DFT results

formula, space group, case, method, remark, enthalpy of formation [eV per atom], lab value
ordered ScHf0.5Zr1.5Al3, No. 5, -, PET-MAD-S 1.6 (machine-learned potential), -, -0.5, -
Ti5Fe3, No. 65, -, MACE-MPA-0 (machine-learned potential), -, -0.2, -
ScPt2Ga, No. 123, -, HSE06, doubtful: it includes the strain energy of another functional's geometry, -1.1, -
PbSrBiSbO6, No. 216, -, r2SCAN, -, -1.8, -
Zr2PdAu3, No. 99, -, LDA, doubtful: it includes the strain energy of another functional's geometry, -0.7, -
CeTi2B2, I4/mmm, -, revTPSS, doubtful: it includes the strain energy of another functional's geometry, -0.3, -
Ga2GeTe4, No. 119, -, PET-OMAD-S (machine-learned potential), -, -0.1, -
MgSn2P2, R-3m, -, r2SCAN, -, -0.3, -
Pd3Fe7, No. 12, in the ferromagnetic phase, HSE06, doubtful: it includes the strain energy of another functional's geometry, -0.2, -
SrPbF6, No. 148, -, r2SCAN, -, -2.9, -
NaC, No. 142, -, LAK, doubtful: it includes the strain energy of another functional's geometry, 0.0, formation enthalpy = 17.16 kJ/mol for Na2C2 (298 K)
La6Cu2ZnAg3, No. 107, -, HSE06, -, -0.2, -
BaGa2B2Se7, No. 155, -, PBEsol, -, -0.4, -
ordered Cu2HfTe2.5S0.5, No. 8, -, r2SCAN, -, -0.6, -
C18H8N4Te2, No. 12, -, HSE06+D3(BJ), doubtful: it includes the strain energy of another functional's geometry, 0.2, -
ordered Ta0.5Nb0.5Pt4, No. 65, -, optB88-vdW, doubtful: it includes the strain energy of another functional's geometry, -0.3, -
Ni2CuSn4, No. 166, -, PBEsol, -, -0.2, -
HfZr4C4P, I4/mmm, -, PBEsol, -, -0.9, -
Pb4CdS3Se2, No. 139, -, MACE-MPA-0 (machine-learned potential), -, -0.5, -
BaBiBS4, C2/m, -, TM, doubtful: it includes the strain energy of another functional's geometry, -1.1, -
TiRh5, No. 65, -, PBEsol, -, -0.4, -
Pt2NiAgCu8, No. 10, -, HSE06, doubtful: it includes the strain energy of another functional's geometry, 0.0, -
Ga8B4AsPSb10, Cm, -, PBEsol, -, 0.1, -
Y2Pt4InGa, P-3m1, -, LDA, doubtful: it includes the strain energy of another functional's geometry, -1.0, -